Calculated properties

N12 gives Ir on the Ge site in L12 Fe<sub>3</sub>Ge (1 in 8) a D(E) averaged from about 0.4 eV below to about 0.4 eV above E<sub>F</sub> of 1.004 states/eV per atom, a spin polarisation in the vicinity of the Fermi level of -31.88 %, a total magnetic moment per cell of 50.17 μB and a highest spin magnetic moment among all atomic sites of 2.141 μB.
PBEsol predicts that a neutral vacancy on the Se sublattice in rhombohedral Pd<sub>3</sub>Se<sub>2</sub> (R32) (45-atom cell) has a D(E) averaged from about 0.4 eV below to about 0.4 eV above E<sub>F</sub> of 0.457 states/eV per atom.